Calculated properties

r²SCAN run on Zn at the Σ5 (210)[001] symmetric tilt grain boundary in fcc Cu, substituting for Cu 2.6 Å from the boundary plane, one solute atom per 0.86 nm² (remark: this method missed its lab check) finished: segregation energy from a substitutional site in bulk Cu (negative if bound) = -0.03 eV